First-principles data

formula	symmetry	system	functional	result
Hf6 O1	P-31m, No. 162	on the lattice of Ti6O	r²SCAN-L	density of states within about 0.2 eV of the Fermi level 0.387 states/eV per atom
MgY2Rh2	Immm	at 1.5 GPa	LDA	density of states within about 0.2 eV of the Fermi level 0.529 states/eV per atom
PtNiCu2Al4	Pmmm	-	r²SCAN	density of states within about 0.2 eV of the Fermi level 0.222 states/eV per atom
B4 V1 W2	Immm, No. 71	-	optB88-vdW	density of states within about 0.2 eV of the Fermi level 0.398 states/eV per atom
Al2 C1 F1 Hf4	P-3m1, No. 164	on the lattice of Hf4Al2CN	HSE06	density of states within about 0.2 eV of the Fermi level 0.246 states/eV per atom
Al1 Hg1 Ir1 Ti1	F-43m, No. 216	-	rev-vdW-DF2	density of states within about 0.2 eV of the Fermi level 0.510 states/eV per atom; mean Fermi velocity 2.443 10⁵ m/s
Sc2 Te1	I4/mmm, No. 139	-1.5% biaxial strain in the (001) plane	LDA	density of states within about 0.2 eV of the Fermi level 0.841 states/eV per atom; energy relative to the unstrained cell 4.274 meV/atom; mean in-plane stress, positive in tension -2.392 GPa
Ag8 Pt1	I4/mmm, No. 139	-	LDA	density of states within about 0.2 eV of the Fermi level 0.253 states/eV per atom